Computed values

Q: What does r2SCAN give for Li₂Sc₂IrPdSn₂ (P4̄m2, #115)?
A: The abs(CQ) for Pd is 9.37 MHz, the maximum palladium nuclear quadrupole resonance (NQR) frequency is 2.81 MHz, the principal component of the electric field gradient at the tin site is 0.98 ×10²¹ V/m² and the Sn quadrupolar asymmetry parameter ηQ is 0.83.

Q: What does r2SCAN give for Zr4AlSn (I422)?
A: The abs(CQ) for Al is 9.42 MHz, the maximum aluminum nuclear quadrupole resonance (NQR) frequency is 2.83 MHz, the principal component of the electric field gradient at the tin site is 10.3 ×10²¹ V/m² and the Sn quadrupolar asymmetry parameter ηQ is 0.00.

Q: What does r2SCAN give for Rb₂Ce(BO₃)₂ (R3̄m, #166)?
A: The abs(CQ) for O is 3.51 MHz and the maximum oxygen nuclear quadrupole resonance (NQR) frequency is 0.970 MHz.

Q: What does r²SCAN+rVV10 give for CuC₁₀O₂N₂H₈S₂ (P1̄, #2)?
A: The abs(CQ) for Cu is 37.5 MHz, the maximum copper nuclear quadrupole resonance (NQR) frequency is 20.9 MHz, the principal component of the electric field gradient at the oxygen site is 25.3 ×10²¹ V/m², the O quadrupolar asymmetry parameter ηQ is 0.10, the abs(CQ) for O is 15.7 MHz and the maximum oxygen nuclear quadrupole resonance (NQR) frequency is 4.69 MHz.

Task: estimate the r2SCAN result for beta-LaSc₃(BO₃)₄ (R32, #155).
Answer: abs(CQ) for Sc 8.71 MHz and maximum scandium nuclear quadrupole resonance (NQR) frequency 1.86 MHz

Q: What does r2SCAN give for NaBaAsF₆ (P312, #149)?
A: The abs(CQ) for Ba is 22.1 MHz, the maximum barium nuclear quadrupole resonance (NQR) frequency is 11.0 MHz, the principal component of the electric field gradient at the arsenic site is 0.52 ×10²¹ V/m², the As quadrupolar asymmetry parameter ηQ is 0.00, the abs(CQ) for As is 3.91 MHz and the maximum arsenic nuclear quadrupole resonance (NQR) frequency is 1.95 MHz.

Task: estimate the r²SCAN+rVV10 result for RbBa₂PaS₅ (Immm, #71).
Answer: abs(CQ) for Ba 38.2 MHz, maximum barium nuclear quadrupole resonance (NQR) frequency 19.9 MHz, principal component of the electric field gradient at the protactinium site -15.2 ×10²¹ V/m² and Pa quadrupolar asymmetry parameter ηQ 0.36

Q: What does r2SCAN give for Hf₂PdZn (P4/mmm, #123)?
A: The abs(CQ) for Pd is 107 MHz, the maximum palladium nuclear quadrupole resonance (NQR) frequency is 32.2 MHz, the principal component of the electric field gradient at the zinc site is 1.27 ×10²¹ V/m², the Zn quadrupolar asymmetry parameter ηQ is 0.00, the abs(CQ) for Zn is 3.73 MHz and the maximum zinc nuclear quadrupole resonance (NQR) frequency is 1.12 MHz.

Q: What does r2SCAN give for BaCuGe (Pnma, #62)?
A: The abs(CQ) for Cu is 14.3 MHz, the maximum copper nuclear quadrupole resonance (NQR) frequency is 8.24 MHz, the principal component of the electric field gradient at the germanium site is 2.95 ×10²¹ V/m², the Ge quadrupolar asymmetry parameter ηQ is 0.49, the abs(CQ) for Ge is 14.0 MHz and the maximum germanium nuclear quadrupole resonance (NQR) frequency is 2.28 MHz.

Q: What does r²SCAN+U give for Sr₃CaMnO₆ (R3̄c, #167)?
A: The abs(CQ) for Ca is 7.04 MHz, the maximum calcium nuclear quadrupole resonance (NQR) frequency is 1.51 MHz, the principal component of the electric field gradient at the manganese site is -0.33 ×10²¹ V/m², the Mn quadrupolar asymmetry parameter ηQ is 0.00, the abs(CQ) for Mn is 2.67 MHz and the maximum manganese nuclear quadrupole resonance (NQR) frequency is 0.801 MHz.

Task: estimate the r2SCAN result for Ba₂Pd₆AuBi (R3̄, #148).
Answer: abs(CQ) for Pd 162 MHz, maximum palladium nuclear quadrupole resonance (NQR) frequency 48.0 MHz, principal component of the electric field gradient at the bismuth site -23.7 ×10²¹ V/m², Bi quadrupolar asymmetry parameter ηQ 0.00, abs(CQ) for Bi 241 MHz and maximum bismuth nuclear quadrupole resonance (NQR) frequency 40.2 MHz

Task: estimate the r2SCAN result for SrIn₆Ga₂ (P4/mmm, #123).
Answer: abs(CQ) for Ga 2.53 MHz and maximum gallium nuclear quadrupole resonance (NQR) frequency 1.26 MHz